DFT results

Compound	System	Method	Remark	Result
free-standing (011) slab of polar orthorhombic (Pca21) ZrO2 with 8 cation layers	polar axis c, in-plane lattice relaxed, with areas as cut, with 1 × (OH⁻ added on the positive face and H⁺ added on the negative face) per 38 Å² cell	r2SCAN+rVV10	not checked against measurements; rough, as the bare film leaves this phase	ΔE_rxn per pair of charges added to the faces (clean-slab reference, H2O consumed, exothermic if negative) 0.129 eV
free-standing (011) slab of polar orthorhombic (Pca21) HfO2 with 8 cation layers	biaxially strained by +3%, positive and negative faces capped with OH⁻ and H⁺ respectively, 1 of each per 39 Å² cell, polar axis [001]	LDA on r2SCAN+rVV10 geometries	not checked against measurements; rough, as the bare film leaves this phase	ΔE_rxn per pair of charges added to the faces (clean-slab reference, H2O consumed, exothermic if negative) -1.318 eV
free-standing (011) slab of polar orthorhombic (Pca21) Hf0.5Zr0.5O2 with 8 cation layers	1 F⁻ added at the positive polar surface and 1 F replacing O at the negative one per 75 Å², 1×2 in-plane supercell, polar c axis, Hf planes alternating with Zr planes	r2SCAN+rVV10	not checked against measurements; includes the effect of the field from its faces' net charge; rough, as the bare film leaves this phase	E(modified film + released H2O) − E(bare film + consumed HF), per pair of charges added to the faces -1.243 eV